Simulation summary

Ta₂FeS₆ [No. 12], neutral sulfur-site vacancy (V_{S}) (site 2 of 3), vs. pure elements, 27 atoms/cell / r²SCAN+rVV10 / formation energy E_f 2.32 eV
Ag₄Au₃ (100) [No. 12], slab thickness = 12.3 Å / HISS / computed energy gap 0.00 eV
ScIn2N3 [P-3m1], (10-10) surface, 8.5 Å film / r²SCAN+D3(BJ)-ATM / work function 5.14 eV
PdCo₂Sc₃ (110) [No. 123], slab thickness = 6.7 Å / hybrid DFT (HSE06) / spin polarization near the Fermi level 25.99 % / largest local magnetic moment (spin contribution) 1.714 μ_B
ordered Mg₀.₅Cd₀.₅O [No. 59], neutral oxygen-site vacancy (V_{O}) (next to 4 Cd and 2 Mg), cell size N_atoms = 32 / GW (G0W0 from r²SCAN) / computed maximum gap around the Fermi energy 2.607 eV / computed energy of the lowest unoccupied state relative to the highest occupied state 2.607 eV
CuPdHf₂ (110) [No. 123], slab thickness = 6.9 Å / r²SCAN+SOC / density of states within about 0.2 eV of the Fermi energy 1.267 states/eV per atom
CrSc₂H₆ (111) [No. 225], slab thickness = 11.2 Å / HISS / IP 3.67 eV
HgZn₂Mg₃Sr₃Ba₃N₃ [No. 47] / DFT (PBEsol) / formation enthalpy -0.38 eV per atom